Calculated properties

formula & space group & case & functional & remark & result \\
\hline
orthorhombic Cs$_{2}$Pt$_{3}$S$_{4}$ & Fmmm, no. 69 & neutral V$_{S}$ center, pure-element reservoirs, 36-atom supercell & hybrid DFT (HSE06) & - & formation energy 2.65 eV \\
rhombohedral Sc$_{3}$MnS$_{6}$ & R3, no. 146 & Pb$_{Sc}$ center (site 1 of 3), sublattice concentration 1/9 & SevenNet-0 (machine-learned potential) & - & substitution energy 4.23 eV \\
Bi2Si3O9 & P63/m & Y substituting for Bi, 1 in 4 & SevenNet-0 (machine-learned potential) & - & substitution energy -5.62 eV \\
(100) tetragonal BaPtGa$_{3}$ surface & I4mm, no. 107 & 6.7 Å thick & PET-MAD-S 1.6 (machine-learned potential) & - & surface energy 0.84 J/m2 \\
(100) tetragonal Pd$_{8}$Au surface & I4/mmm, no. 139 & 8.3 Å thick & hybrid DFT (HSE06) & doubtful: it includes the strain energy of another functional's geometry & surface energy 1.53 J/m2 \\
rhombohedral CuRhF$_{6}$ & R$\bar{3}$, no. 148 & neutral H$_{i}$ center, pure-element reservoirs, 32-atom supercell & hybrid DFT (HSE06) & doubtful: it includes the strain energy of another functional's geometry & formation energy -1.97 eV \\
monoclinic PbMnBr$_{4}$ & P2/m, no. 10 & freestanding sheet, thickness 1 layer & rVV10 & - & largest spin moment on one atom 4.527 μB \\
(010) orthorhombic SrCa$_{2}$In$_{2}$Ge surface & Cmcm, no. 63 & 5.8 Å thick & DFT (r2SCAN) & - & surface energy 0.44 J/m2 \\